* LaB6 [Pm-3m], external pressure of 2.5 GPa: LDA electronic density of states near the Fermi level (within about 0.2 eV) 0.127 states/eV per atom
* CrVO3 [R3], on the lattice of TiVO3: PBE+rVV10L electronic density of states near the Fermi level (within about 0.2 eV) 0.755 states/eV per atom, DOS spin polarization near EF 14.32 %, largest on-site spin moment 2.653 μB
* CrB-type YbSi [Cmcm]: r2SCAN (remark: doubtful: the average over energy may be far from the value at the Fermi level itself, and can even change the other way) electronic density of states near the Fermi level (within about 0.2 eV) 3.083 states/eV per atom
* HfV2C2Si [P3m1]: PBE electronic density of states near the Fermi level (within about 0.2 eV) 0.627 states/eV per atom
* L10 NiCu: WC (remark: doubtful) electronic density of states near the Fermi level (within about 0.2 eV) 1.123 states/eV per atom
* Ta5NbC3 [Cm]: r2SCAN electronic density of states near the Fermi level (within about 0.2 eV) 0.228 states/eV per atom
* VSTe [R3m], external pressure of 2 GPa: vdW-DF-cx electronic density of states near the Fermi level (within about 0.2 eV) 0.589 states/eV per atom, ⟨vF⟩ 1.914 10⁵ m/s, DOS spin polarization near EF -47.49 %, largest on-site spin moment 0.648 μB
* RuMo2Si6 [P-3m1], external pressure of 6 GPa: PBEsol electronic density of states near the Fermi level (within about 0.2 eV) 0.525 states/eV per atom
* ZrCrN2 [P-6m2]: PBEsol (remark: doubtful) electronic density of states near the Fermi level (within about 0.2 eV) 0.444 states/eV per atom
* CoNi3Si4 [R3], under biaxial strain of -1% in the (0001) plane: PBEsol electronic density of states near the Fermi level (within about 0.2 eV) 0.299 states/eV per atom
* TaNb3VN5 [Cm], -3.6% biaxial strain in the (001) plane, other dimensions held: PBEsol electronic density of states near the Fermi level (within about 0.2 eV) 0.135 states/eV per atom, elastic strain energy 77.49 meV atom⁻¹, mean in-plane stress σ∥ (positive = tensile) -36.47 GPa
* Hf2Zr2TiN5 [R-3m]: PBEsol (remark: doubtful: the k-mesh, or the interpolation on it, may be too coarse) electronic density of states near the Fermi level (within about 0.2 eV) 0.354 states/eV per atom